Simulation summary

HSE06@PBE predicts that an ultrathin sheet of AlSe in C2/m, monoclinic (2 layers) has an ionization potential of 5.39 eV.

PBE0@PBE predicts that the (0001) surface of Y2O3 in R-3c, rhombohedral (5.0 Å film) has an ionization potential of 4.94 eV.

PBE+D4 predicts that the (001) surface of Li4NH in I41/a (4.9 Å film) has an ionization potential of 2.51 eV.

PBEsol predicts that the (100) surface of Al3PAs2 in I-4m2, tetragonal (7.9 Å film) has an ionization potential of 5.55 eV.